Calculated properties

crystal & symmetry & case & functional & remark & result \\
\hline
B1 Ga3 P4 & No. 115 & - & RS-DDH & - & theoretical widest gap near the Fermi level 1.333 eV; theoretical gap between filled and empty levels 1.333 eV \\
intermetallic CaPdBi & No. 216 & - & GGA-PBEsol & - & lowest optical phonon at the zone centre (negative if imaginary) 101.7 cm⁻¹ \\
SrTl2SnCl6 (strontium thallium tin chloride) & No. 146 & Br_Cl (site 2 of 2), on 1 of 18 sublattice sites & MACE-MPA-0 (machine-learned potential) & - & substitution energy 0.34 eV \\
S3 Sn2 Te1 & No. 156 & Bi_Te, on 1 of 4 sublattice sites & LDA & - & density of states within about 0.4 eV of the Fermi level 0.273 states/eV per atom \\
Bi3 S3 Se1 (010) surface & No. 11 & 7.7 Å thin film & GGA-PBEsol & - & electron affinity 4.10 eV \\
SrCaInN (strontium calcium indium nitride) & No. 63 & (001)-oriented surface, 7.4 Å thin film & GGA-PBEsol & - & surface energy 0.65 J/m2 \\
ZrPdAg & I4mm & (110) surface, 12.3 Å film & TASK & - & theoretical band gap 0.00 eV \\
NbSnS3Se & P3m1 & - & optB88-vdW & - & density of states within about 0.4 eV of the Fermi level 0.358 states/eV per atom \\
BaMgS2 (barium magnesium sulfide) & - & (001)-oriented film, approximately 9 Å thick, indexed in the unit cell of the ordered structure & HSE06 & - & ionization potential 5.00 eV \\
C3 Hf4 N3 Nb2 & No. 10 & neutral C_i, 24 atoms per supercell & optB86b-vdW & - & density of states within about 0.4 eV of the Fermi level 0.283 states/eV per atom \\
In8Sn & I4/mmm & - & PET-OMAD-S (machine-learned potential) & doubtful: it relaxed to a cell whose proportions differ from the given one's by over 8% & lowest optical phonon at the zone centre (negative if imaginary) 40.20 cm⁻¹ \\
intermetallic Mg3ZnIn & No. 12 & - & r²SCAN & - & volume 20.6 Å³/atom \\